DFT results

Ga₁₃N₂ [#166] by PET-OMat-S (machine-learned potential) => elastic constant C44 23.32 GPa, highest zone-centre vibration of the computed cell 597.8 cm⁻¹, Poisson's ratio (Hill average) 0.267, longitudinal speed of sound in a polycrystal 4.289 km/s, transverse speed of sound in a polycrystal 2.419 km/s, elastic Debye temperature 292.8 K
Ca₂RuGa₃ [#194] by PET-OMAD-S (machine-learned potential) => elastic constant C44 49.98 GPa, Poisson's ratio (Hill average) 0.258, longitudinal speed of sound in a polycrystal 4.593 km/s, transverse speed of sound in a polycrystal 2.622 km/s, elastic Debye temperature 326.9 K
TaTi₄C₅ [#87] by PET-OMat-S (machine-learned potential) => elastic constant C44 163.0 GPa, Poisson's ratio (Hill average) 0.224, longitudinal speed of sound in a polycrystal 8.516 km/s, transverse speed of sound in a polycrystal 5.080 km/s, elastic Debye temperature 766.5 K
BaAl₂Ga₂O₇ [#176] by DFT-HSE06 => elastic constant C44 76.24 GPa, energy of mixing from BaGa4O7 and BaAl4O7 in the P63/m structure 18.71 meV/atom, Poisson's ratio (Hill average) 0.287, longitudinal speed of sound in a polycrystal 7.277 km/s, transverse speed of sound in a polycrystal 3.979 km/s, elastic Debye temperature 573.7 K
Hf4Sb2AsP [P-3m1] by PET-OMAD-S (machine-learned potential) => elastic constant C44 116.7 GPa, Poisson's ratio (Hill average) 0.267, longitudinal speed of sound in a polycrystal 4.413 km/s, transverse speed of sound in a polycrystal 2.489 km/s, elastic Debye temperature 300.8 K
V₃Si₂ [#127] by PET-MAD-S 1.6 (machine-learned potential) => elastic constant C44 127.4 GPa, Poisson's ratio (Hill average) 0.228, longitudinal speed of sound in a polycrystal 7.913 km/s, transverse speed of sound in a polycrystal 4.697 km/s, elastic Debye temperature 658.2 K
Cu₂ZnI₄ [#121] by PET-MAD-S 1.6 (machine-learned potential) => elastic constant C44 18.64 GPa, Poisson's ratio (Hill average) 0.281, longitudinal speed of sound in a polycrystal 2.769 km/s, transverse speed of sound in a polycrystal 1.529 km/s, elastic Debye temperature 161.4 K
L12 CrNi3 [Pm-3m] by DFT-r2SCAN => elastic constant C44 148.0 GPa, largest spin moment on one atom 2.667 μB, Poisson's ratio (Hill average) 0.290, longitudinal speed of sound in a polycrystal 6.125 km/s, transverse speed of sound in a polycrystal 3.331 km/s, elastic Debye temperature 497.8 K
Ca₂PdIn [#123] by PET-OMat-S (machine-learned potential) (remark: doubtful: it relaxed to a cell whose proportions differ from the given one's by over 8%) => elastic constant C44 20.65 GPa, Poisson's ratio (Hill average) 0.291, longitudinal speed of sound in a polycrystal 3.751 km/s, transverse speed of sound in a polycrystal 2.035 km/s, elastic Debye temperature 230.3 K
YMn2Si [R3m] by MACE-MPA-0 (machine-learned potential) => elastic constant C44 54.85 GPa, Poisson's ratio (Hill average) 0.264, longitudinal speed of sound in a polycrystal 5.752 km/s, transverse speed of sound in a polycrystal 3.258 km/s, elastic Debye temperature 417.9 K
ZrMn₆AlIn₅ [#187] by PET-OMat-S (machine-learned potential) => elastic constant C44 30.54 GPa, highest zone-centre vibration of the computed cell 318.4 cm⁻¹, Poisson's ratio (Hill average) 0.256, longitudinal speed of sound in a polycrystal 4.061 km/s, transverse speed of sound in a polycrystal 2.325 km/s, elastic Debye temperature 297.1 K
TiTaW [#156] by EAM (force field) => elastic constant C44 59.97 GPa, Poisson's ratio (Hill average) 0.309, longitudinal speed of sound in a polycrystal 4.570 km/s, transverse speed of sound in a polycrystal 2.402 km/s, elastic Debye temperature 309.4 K